DFT results

Calculations on tetragonal InO (indium monoxide) (I4/mmm) with SG4 yield a shear modulus (Hill average) of 21.67 GPa, a Young's modulus (Hill average) of 60.22 GPa, an elastic constant C11 of 108.3 GPa, an elastic constant C12 of 104.0 GPa, an elastic constant C13 of 56.79 GPa and an elastic constant C33 of 167.4 GPa. Calculations on rhombohedral Nb$_6$Mo$_6$Pb$_2$SiGe (R3) with r2SCAN yield a density of 10.12 g/cm³, a mean distance to the nearest neighbour of 2.578 Å, a lattice constant a of 7.253 Å, a lattice constant c of 17.80 Å, a mean distance from Ge to its 12 nearest neighbours of 2.867 Å and a mean distance from Si to its 12 nearest neighbours of 2.835 Å. With PBEsol, we obtain for the (100) surface of HgC4N2H4Br2 (C2/m) (17.9 Å film) a surface energy of 0.0 J/m². Calculations on a zinc-for-aluminum substitution (Zn$_{Al}$) in orthorhombic GaAl$_2$BP$_4$ (Amm2) (substituted fraction x = 1/8) with PET-MAD-S 1.6 (machine-learned potential) yield a substitution energy of 1.1 eV. With HSE06, we obtain for a palladium-for-aluminum substitution (Pd$_{Al}$) in 3R-copper aluminum oxide (substituted fraction x = 1/13) (remark: doubtful) a theoretical widest gap near the Fermi level of 1.270 eV. With PBEsol, we obtain for a silicon-for-gallium substitution (Si$_{Ga}$) in rhombohedral In$_3$GaAl$_2$N$_6$ (R3) (substituted fraction x = 1/4) a substitution energy of -0.4 eV. Calculations on hexagonal CaC$_6$ (P6$_3$/mmc) with MS-B86bl yield a density of states within about 0.4 eV of the Fermi level of 0.189 states/eV per atom. Calculations on a chlorine-for-phosphorus substitution (Cl$_{P}$) (6-fold site) in orthorhombic LaCo$_5$P$_3$ (Cmcm) (substituted fraction x = 1/12) with optPBE-vdW yield a substitution energy of 2.7 eV. Calculations on CdZn4O5 (Imm2) with HSE06 yield a lattice constant a of 3.286 Å, a lattice constant b of 16.59 Å and a lattice constant c of 4.655 Å. With HSE06, we obtain for tetragonal Mg$_2$Sc$_2$Cu (I4/mmm) (remark: doubtful: it includes the strain energy of another functional's geometry) an energy of formation of -0.1 eV per atom. Calculations on a titanium-for-scandium substitution (Ti$_{Sc}$) (8-fold site) in hexagonal Sc$_5$Si$_3$ (P6$_3$/mcm) (substituted fraction x = 1/30) with vdW-DF-cx yield a density of states within about 0.4 eV of the Fermi level of 0.725 states/eV per atom. Calculations on the (010) surface of orthorhombic WRuCu$_2$Al$_6$ (Amm2) (4.3 Å thick film) with HISS+SOC (remark: doubtful) yield a density of states within about 0.2 eV of the Fermi level of 0.238 states/eV per atom.